Computed values

crystal; case; method; remark; result
polar orthorhombic (Pca21) ZrO2 with Y on 6.25% of the cation sites, Si on 3.12% of the cation sites and compensating vacancies on 1.56% of the O sites; stress-free, one quasi-random Zr29Y2SiO63 cell, uniform polarization reversal through the tetragonal structure; HSE06 on r2SCAN+rVV10 geometries; -; theoretical band gap (at the transition state) 5.10 eV
5-layer stack of WSe2 in AbA BcB CbC AcA CaC stacking; site letters run upward through the stack, cations lowercase and anions uppercase; HSE06 on r2SCAN+rVV10 geometries; not checked against measurements; theoretical band gap 1.62 eV
Zn and Si co-doped wurtzite GaN (8.33% and 8.33% of cation sites, respectively); (0001) growth plane, -2% biaxial strain, disorder represented by a single quasi-random Ga₄₀Zn₄Si₄N₄₈ supercell; DFT-LDA; the same calculation in HSE06 missed its lab check; theoretical band gap (counting any defect levels) 1.78 eV
zinc blende GaN with Er on 33.3% of the cation sites; stress-free, one quasi-random Ga32Er16N48 cell; HSE06 on r2SCAN+rVV10 geometries; "this method missed its lab check; 4f levels left out"; theoretical band gap (counting any defect levels) 3.03 eV
wurtzite GaN:Ti with 12.5% cation-site substitution and 4.17% of cation sites vacant for charge compensation; σ = 0, single SQS configuration, Ga₄₀Ti₆N₄₈; DFT (PBEsol); the same calculation in HSE06 missed its lab check; theoretical band gap (counting any defect levels) 1.48 eV
rutile TiO₂ with 2 N_O + 1 V_O per 8 f.u.; energetically preferred among the configurations studied, mechanically free, space group No. 44 (Imm2); HSE06 on r2SCAN+rVV10 geometries; not checked against measurements; theoretical band gap 3.30 eV
Sb-doped wurtzite AlN with Sb on 33.3% of cation sites; σ = 0, single SQS configuration, Al₃₂Sb₁₆N₄₈; HSE06 hybrid DFT; this method missed its lab check; theoretical band gap (counting any defect levels) 1.01 eV
(21-30)-plane 180° domain wall of wz-ZnS; kinked IDB*, kink spacing 2½ cells, migrating by kink motion, -4% biaxial strain perpendicular to the polar axis; HSE06 on r2SCAN+rVV10 geometries; "not checked against measurements; small changes of the gap are unreliable"; "theoretical band gap (of a single domain, on the supercell's k-mesh) 3.28 eV; theoretical band gap (with the walls, on the supercell's k-mesh) 3.36 eV; valence band edge relative to a single domain's 0.00 eV; conduction band edge relative to a single domain's 0.07 eV"
cubic zinc-blende GaN with 8.33% of the cations substituted by Dy; σ = 0, single SQS configuration, Ga₄₄Dy₄N₄₈; r2SCAN+rVV10; "the same calculation in HSE06 missed its lab check; 4f levels left out"; theoretical band gap (counting any defect levels) 2.22 eV
h-BN-like Al₀.₇₅Sc₀.₂₅N with 6.25% Hf and 2.08% compensating vacancies on the cation sublattice, constrained to be planar; σ = 0, single SQS configuration, Al₃₂Sc₁₂Hf₃N₄₈; HSE06 on r2SCAN+rVV10 geometries; this method missed its lab check; theoretical band gap (counting any defect levels) 2.92 eV
rutile TiO2; (101) film strained 50% of the way to the lattice of RhO2, space group P21/c; HSE06 on r2SCAN+rVV10 geometries; not checked against measurements; theoretical band gap 3.42 eV
P21/c monoclinic phase of Hf₀.₅Zr₀.₅O₂ with N dopants at 3.12% of anion sites and charge-neutralizing O vacancies at 1.56% of sites; σ = 0, single SQS configuration, Hf₁₆Zr₁₆O₆₁N₂; HSE06 on r2SCAN+rVV10 geometries; not checked against measurements; theoretical band gap (counting any defect levels) 5.00 eV
Hf₀.₅Zr₀.₅O₂, tetragonal, S.G. P42/nmc, cation sites 3.12% La and 3.12% Ta; σ = 0, single SQS configuration, Hf₁₅Zr₁₅LaTaO₆₄; r2SCAN meta-GGA; "not checked against measurements; the tetragonal cell has distorted in this method"; theoretical band gap (counting any defect levels) 4.55 eV
monoclinic (P21/c) Hf0.5Zr0.5O2 with Al on 6.25% of the cation sites and compensating vacancies on 1.56% of the O sites; clamped to the polar phase's (001) plane at -2% biaxial strain, in its own lowest orientation, one quasi-random Hf15Zr15Al2O63 cell; DFT-LDA; not checked against measurements; theoretical band gap (counting any defect levels) 3.67 eV
Ba-substituted polar orthorhombic ZrO₂ with Ba on 3.12% of cation sites and 1.56% of the O sites vacant to compensate it; ε = +2% (biaxial), (001) film, Zr₃₁BaO₆₃ SQS supercell, uniform P reversal along the tetragonal-mediated path; HSE06 on r2SCAN+rVV10 geometries; the tetragonal structure is no minimum here, so the path may pass by others; theoretical band gap (at the transition state) 5.17 eV
yttrium and cerium co-doped monoclinic HfO₂ (P21/c) on 6.25% and 3.12% of cation sites respectively, with 1.56% of O sites vacant for charge compensation; σ = 0, single SQS configuration, Hf₂₉Y₂CeO₆₃; HSE06 on r2SCAN+rVV10 geometries; not checked against measurements; theoretical band gap (counting any defect levels) 3.57 eV